ωB97X-D3(BJ) run on gas-phase protonolysis TS for Ti(OH)2I2 + H2O → Ti(OH)3I + HI, singlet reaction channel finished: H···I separation in the nascent bond = 1.83 Å, Mayer bond order (MBO) of the H–I bond being formed = 0.64